According to HSE06, Ru3CuAl2 [P3m1] has a computed band gap of 0.00 eV. According to r2SCAN, BaPt2P [I41/amd] (+4.5% biaxial strain in the (110) plane) has a computed band gap of 0.00 eV. At the r2SCAN-L level, RbAgCu2H4 [F-43m] (remark: doubtful: the gap is so narrow that the bands may be crossed or inverted) shows a computed band gap of 0.13 eV. At the GW (G0W0 from HSE06) level, CTe2 [Pbcn] (at 1 GPa) shows a computed band gap of 1.40 eV. At the GAM level, Pb2Bi2S7 [Imma] shows a computed band gap of 0.00 eV. At the PBEsol level, SNAS (Sr3Al3Si2NbO14) shows a computed band gap of 4.02 eV. At the HSE06 level, Zr5WZn2 [I4/mmm] (-2% biaxial strain in the (110) plane) shows a computed band gap of 0.00 eV. At the r2SCAN level, Hf3GeN [Cmcm] (+1.6% biaxial strain in the (100) plane) shows a computed band gap of 0.00 eV.